Simulation summary

Ca3Co2Ge7 in Cmmm; r2SCAN meta-GGA; density of electronic states at εF: 0.49 per eV per atom
BaSrAgSn in F-43m; r2SCAN meta-GGA (remark: elastically unstable); ρ: 5.52 g/cm³
tungsten oxytrichloride in P42/mnm; HSE06 hybrid DFT; calculated minimum direct band gap: 0.95 eV
Sc5MgAg6 in Immm; r2SCAN meta-GGA; second-order elastic constant C11: 138 GPa; second-order elastic constant C12: 72.1 GPa; second-order elastic constant C13: 42.4 GPa; second-order elastic constant C22: 105 GPa; second-order elastic constant C23: 71.4 GPa; second-order elastic constant C33: 140 GPa
Cu3NiS4 in I-42m; r2SCAN meta-GGA; avg. Bader vol. (Cu): 12.6 Å^3; avg. Bader vol. (Ni): 11.8 Å^3; avg. Bader vol. (S): 21.7 Å^3
rock-salt holmium monoselenide in Fm-3m; r2SCAN meta-GGA; ωp: 6.79 eV; rms band velocity at the Fermi level: 9.31 ×10⁵ m/s; ρ0λ product: 10.5 ×10⁻¹⁶ Ω m²
Pt in I4/mmm; r2SCAN meta-GGA; avg. Bader vol. (Pt): 15.5 Å^3
La2Bi4O9 in C2; r2SCAN meta-GGA; splitting of the top two valence bands: 0.31 eV
La3SbTe2 in C2/c; r2SCAN+rVV10; closest La–Sb contact distance: 3.20 Å; closest La–Te contact distance: 3.24 Å
AgCoAsO4 in I-4; r2SCAN+U; valence band edge splitting ΔEv between spin channels: 0.08 eV; E_CBM(opposite spin) − E_CBM: 0.18 eV
iridium(III) selenide in R-3c; r2SCAN shifted to the HSE06 gap; n⊥c (λ = 589 nm): 5.42; refractive index n in the crystallographic c direction at λ = 589 nm: 5.24
K2ReF7 in C2/c; r2SCAN meta-GGA; electron effective mass for density of states calculations: 29 m0; effective DOS Nc (T = 300 K): 3.9e+21 cm^-3; energy separation to the next conduction band of the same spin: 0.08 eV; DOS effective mass m*_DOS (holes): 30 m0; Nv at 300 K: 4.2e+21 cm^-3; energy offset ΔE to the next same-spin valence band: 0.10 eV
BaAl4Te7 in Pc; r2SCAN+rVV10; second-order elastic constant C46: -0.1 GPa
Hf6PdIn2 in P-62m; r2SCAN meta-GGA; average Bader charge of Hf: 0.88 e; average Bader charge of Pd: -2.27 e; average Bader charge of In: -1.49 e
Ba8RhPt2Au in P2/m; r2SCAN meta-GGA; volume per atom: 44.2 Å^3/atom
SiTe in P-3m1; r2SCAN+rVV10; avg. Bader vol. (Si): 16.0 Å^3; avg. Bader vol. (Te): 35.6 Å^3
CaLaCoFeO6 in Pc; r2SCAN+U; cobalt site moment: 1.52 Bohr magnetons; iron site moment: 3.78 Bohr magnetons
IrH2Cl6 in C2/c; r2SCAN+rVV10; energy offset ΔE to the next same-spin valence band: 0.11 eV
C2HAg2ClN2S2 in P21/c; r2SCAN+rVV10; calculated minimum direct band gap: 2.41 eV
Y6CoPd2 in P21/c; r2SCAN meta-GGA; volume per atom: 26.2 Å^3/atom
Fe6Al2B in Fm-3m; r2SCAN meta-GGA; Fe 3d partial density of states at the Fermi level per eV per Fe atom: 1.02; Al 3p partial density of states at the Fermi level per eV per Al atom: 0.23; B 2p partial density of states at the Fermi level per eV per B atom: 0.22
BiFe(BO3)2 in R-3; r2SCAN+U; volume per atom: 10.8 Å^3/atom
AuInTe in P3m1; r2SCAN+rVV10; average Bader charge of Au: -0.54 e; average Bader charge of In: 0.81 e; average Bader charge of Te: -0.27 e
La2Zn in I4/mmm; r2SCAN meta-GGA; optical dielectric constant (real part, 633 nm): -5.0; optical dielectric constant (imaginary part, 633 nm): 25
Ti4Co7Ge6 in Im-3m; r2SCAN meta-GGA; Weiss temperature θW: -365 K
Ni3Pt2Ga2 in C2/m; r2SCAN meta-GGA; volume per atom: 13.0 Å^3/atom
La3Rh4Ga4 in C2/m; r2SCAN meta-GGA; optical dielectric constant (real part, 633 nm): -2.1; optical dielectric constant (imaginary part, 633 nm): 19
NaBa2AmO6 in Fm-3m; r2SCAN meta-GGA; volume per atom: 15.3 Å^3/atom
NiMn4O8 in C2/m; r2SCAN+U; electric field gradient Vzz at Ni: 2.45 ×10²¹ V/m²; asymmetry parameter of the electric field gradient at Ni: 0.47; magnitude of CQ(Ni): 9.58 MHz; highest Ni NQR frequency: 4.96 MHz
Ti3Ni4P4 in Pm; r2SCAN meta-GGA; average Bader charge of Ti: 1.49 e; average Bader charge of Ni: -0.10 e; average Bader charge of P: -1.02 e
Ag3Mn3TiS8 in R-3m; r2SCAN meta-GGA; avg. Bader vol. (Ag): 17.8 Å^3; avg. Bader vol. (Mn): 10.2 Å^3; avg. Bader vol. (Ti): 8.9 Å^3; avg. Bader vol. (S): 23.0 Å^3
Y5MgAl4 in P4/mmm; r2SCAN meta-GGA; modulus of rigidity (G): 37.5 GPa; E-modulus: 93.4 GPa; Poisson's coefficient ν: 0.24; ρ: 3.96 g/cm³; modulus of hydrostatic compression: 60.9 GPa; universal elastic anisotropy index: 3.0